Within r2SCAN meta-GGA, HgLi₂SiO₄ in #62 is found to have a density of 5.65 g/cm³, an energy above competing phases of 21 meV/atom and a cohesive energy of 4.59 eV/atom.

Within r2SCAN meta-GGA, ZnSc₄HfAs₆O₂₄ in #8 is found to have a density of 4.36 g/cm³, an energy above competing phases of 44 meV/atom and a cohesive energy of 5.32 eV/atom.

Within r2SCAN meta-GGA, ZnS (zinc sulfide) in #194 is found to have a density of 4.08 g/cm³, an energy above competing phases of 177 meV/atom and a cohesive energy of 3.02 eV/atom. As measured, ZnS (phase not stated) has a density of 4.09 g/cm³ (298 K, CVD). As measured, ZnS (zincblende, F-43m) has a cohesive energy of 3.11 eV per atom.

Cu₁₆Mg₆Si₇ in #225 was studied in r2SCAN meta-GGA, where its density equals 5.81 g/cm³, its energy above competing phases equals -13 meV/atom, its cohesive energy equals 3.82 eV/atom and its states at Fermi level equals 0.19 per eV per atom. Experiment gives it a density of 5.57 g/cm³ (Th6Mn23 type).

Within r2SCAN meta-GGA, Ni8Zn3Ga3Sn10 in P2 is found to have a density of 8.20 g/cm³, an energy above competing phases of 111 meV/atom, a cohesive energy of 3.55 eV/atom and a states at Fermi level of 0.35 per eV per atom.

NiFe₃Zr₂ in #1 was studied in r2SCAN meta-GGA, where its density equals 7.72 g/cm³, its energy above competing phases equals 38 meV/atom, its cohesive energy equals 5.23 eV/atom and its states at Fermi level equals 0.73 per eV per atom.

Within r2SCAN meta-GGA, CaY4Pt3 in I4/mcm is found to have a density of 8.38 g/cm³, an energy above competing phases of 42 meV/atom, a cohesive energy of 5.47 eV/atom and a states at Fermi level of 0.58 per eV per atom.

Within r2SCAN+rVV10, PbBaTeSe in #99 is found to have a density of 6.24 g/cm³, an energy above competing phases of 35 meV/atom and a cohesive energy of 4.04 eV/atom.

HfGe2N4 in P4122 was studied in r2SCAN meta-GGA, where its density equals 8.11 g/cm³, its energy above competing phases equals 203 meV/atom and its cohesive energy equals 5.28 eV/atom.

Within r2SCAN meta-GGA, Ta₈Ba₇O₂₄ in #221 is found to have a density of 8.61 g/cm³, a cohesive energy of 6.93 eV/atom and a states at Fermi level of 0.22 per eV per atom.

Co₃HfB₂ in #191 was studied in r2SCAN meta-GGA, where its density equals 10.40 g/cm³, its cohesive energy equals 5.98 eV/atom and its states at Fermi level equals 0.327 per eV per atom.

Within r2SCAN meta-GGA, ZrGaAlGe in I-4m2 is found to have a density of 6.31 g/cm³, an energy above competing phases of 129 meV/atom, a cohesive energy of 4.40 eV/atom and a states at Fermi level of 0.19 per eV per atom.

Within GGA-PBEsol, TaCuO₃ in #167 is found to have a density of 8.90 g/cm³ and an energy above competing phases of 87 meV/atom.

Within r2SCAN meta-GGA, Ti24Ge5N21 in R3m is found to have a density of 5.59 g/cm³, an energy above competing phases of 31 meV/atom, a cohesive energy of 6.33 eV/atom and a states at Fermi level of 0.41 per eV per atom.

Within r2SCAN meta-GGA, Mn4ScN5 in R-3m is found to have a density of 5.77 g/cm³, an energy above competing phases of 49 meV/atom, a cohesive energy of 4.95 eV/atom and a states at Fermi level of 0.28 per eV per atom.

Within r2SCAN meta-GGA, Ni₅Ge in #67 is found to have a density of 9.32 g/cm³, an energy above competing phases of 41 meV/atom, a cohesive energy of 4.65 eV/atom and a states at Fermi level of 0.95 per eV per atom.

Ru₃Pt₂ZnO₁₂ in #65 was studied in r2SCAN meta-GGA, where its density equals 8.23 g/cm³, its energy above competing phases equals 16 meV/atom, its cohesive energy equals 4.65 eV/atom and its states at Fermi level equals 0.23 per eV per atom.

Within r2SCAN+rVV10, Te₂Se in #186 is found to have a density of 6.07 g/cm³, an energy above competing phases of 56 meV/atom and a cohesive energy of 2.53 eV/atom.

Within r2SCAN+rVV10, Y₃NdS₆ in #11 is found to have a density of 4.58 g/cm³ and an energy above competing phases of 5 meV/atom.

Within r2SCAN meta-GGA, Ta₈C₆N₃ in #162 is found to have a density of 13.39 g/cm³, an energy above competing phases of 62 meV/atom, a cohesive energy of 8.06 eV/atom and a states at Fermi level of 0.20 per eV per atom.

Within r2SCAN+rVV10, Tl3SbSe4 in I-43m is found to have a density of 7.17 g/cm³ and a cohesive energy of 2.93 eV/atom.

Within r2SCAN meta-GGA, ordered Mg₀.₂₅Cd₀.₇₅O in #166 is found to have a density of 7.29 g/cm³, an energy above competing phases of 45 meV/atom and a cohesive energy of 3.68 eV/atom.

Within r2SCAN meta-GGA, Ir₄Ta₃HfGe₄ in #215 (treated as non-magnetic) is found to have a density of 13.59 g/cm³, a cohesive energy of 6.89 eV/atom and a states at Fermi level of 0.678 per eV per atom.

Within r2SCAN meta-GGA, α-MoO₃·H₂O is found to have a density of 3.39 g/cm³, an energy above competing phases of 19 meV/atom and a cohesive energy of 4.71 eV/atom. Experimentally, it has a density of 3.4 g/cm³ (triclinic).